{"formula": "Ni3VSeS3", "sg": "R3m", "xc": "DFT-HSE06", "computed smallest valence-to-conduction band separation at the same k-point [eV]": 1.67}
{"formula": "C13H14O3S2", "sg": "#4", "xc": "DFT-HSE06", "computed smallest valence-to-conduction band separation at the same k-point [eV]": 4.32, "bandgap calculated with spin–orbit coupling (SOC) [eV]": 4.29}
{"formula": "sodium strontium technetium oxide Na3Sr3TcO8", "sg": "#166", "xc": "DFT-HSE06", "computed smallest valence-to-conduction band separation at the same k-point [eV]": 1.78, "bandgap calculated with spin–orbit coupling (SOC) [eV]": 1.73}
{"formula": "uranyl selenate", "sg": "#14", "xc": "DFT-HSE06", "computed smallest valence-to-conduction band separation at the same k-point [eV]": 4.39, "bandgap calculated with spin–orbit coupling (SOC) [eV]": 4.07, "computed smallest direct gap including spin–orbit coupling (SOC) [eV]": 4.07}
{"formula": "Ga2TeS4", "sg": "#87", "xc": "GW (G0W0 from r2SCAN)", "computed smallest valence-to-conduction band separation at the same k-point [eV]": 3.33, "quasiparticle renormalization factor Z at the VBM": 0.77, "renormalisation factor Z at the conduction-band minimum": 0.79, "bandgap calculated with spin–orbit coupling (SOC) [eV]": 2.91, "computed smallest direct gap including spin–orbit coupling (SOC) [eV]": 3.21}
{"formula": "sodium nickel ruthenium oxide NaNi2RuO6", "sg": "#146", "xc": "DFT-HSE06", "computed smallest valence-to-conduction band separation at the same k-point [eV]": 2.15}
{"formula": "Ra2YRuO6", "sg": "Fm-3m", "xc": "DFT-HSE06", "computed smallest valence-to-conduction band separation at the same k-point [eV]": 2.32}
{"formula": "ZrTe2At2", "sg": "#2", "xc": "r2SCAN+rVV10", "computed smallest valence-to-conduction band separation at the same k-point [eV]": 0.87, "bandgap calculated with spin–orbit coupling (SOC) [eV]": 0.53, "computed smallest direct gap including spin–orbit coupling (SOC) [eV]": 0.54}
{"formula": "magnesium indium fluoride MgInF3", "sg": "#12", "xc": "DFT-HSE06", "computed smallest valence-to-conduction band separation at the same k-point [eV]": 3.23, "bandgap calculated with spin–orbit coupling (SOC) [eV]": 2.87}
{"formula": "cesium praseodymium samarium sulfide Cs2PrSmS4", "sg": "#10", "xc": "DFT-HSE06", "remark": "4f levels left out", "computed smallest valence-to-conduction band separation at the same k-point [eV]": 2.99}
{"formula": "C5H6Br2S5", "sg": "#2", "xc": "DFT-HSE06", "computed smallest valence-to-conduction band separation at the same k-point [eV]": 2.31, "bandgap calculated with spin–orbit coupling (SOC) [eV]": 2.31}
{"formula": "CsNbOCl4", "sg": "#5", "xc": "DFT-HSE06", "computed smallest valence-to-conduction band separation at the same k-point [eV]": 3.85, "bandgap calculated with spin–orbit coupling (SOC) [eV]": 3.72}